[PBEsol] WIrSrKO₆ [F4̄3m] (remark: without LO-TO splitting): ω_max(Γ) = 862 cm-1
[r2SCANh] NbTiNdO₆ [P2₁/c] (remark: without LO-TO splitting): ω_max(Γ) = 880 cm-1